{"compound": "TaNbAs₂", "space_group": "Cm, No. 8", "method": "r2SCAN", "volumetric mass density [g cm⁻³]": 10.06, "average nearest-neighbour interatomic distance [Å]": 2.617, "length of lattice vector a [Å]": 12.24, "lattice parameter b [Å]": 3.446, "unit-cell edge length c [Å]": 10.37, "β angle of the conventional unit cell [°]": 106.4}
{"compound": "MgMnO2", "space_group": "C2/m", "system": "Fe substituting for Mn, 1 in 8", "method": "LDA+U", "net spin magnetization integrated over the cell [Bohr magnetons]": 1, "largest single-site spin moment (m_max) [Bohr magnetons]": 4.590}
{"compound": "FeYAsS", "space_group": "P4/nmm, No. 129", "method": "PBE", "magnetization M [μ_B/atom]": 0.47}
{"compound": "indium arsenide", "system": "(110) slab, thickness: approx. 9 Å", "method": "LAK", "conduction band minimum below the vacuum level [eV]": 3.85}